Simulation summary

Ag2TeO2 [Pc, no. 7]; r²SCAN+rVV10; ΔHf -0.6 eV per atom
Th2COTe [P3m1, no. 156]; r²SCAN+rVV10; modulus of elasticity in shear 56 GPa; elastic modulus (E) 143 GPa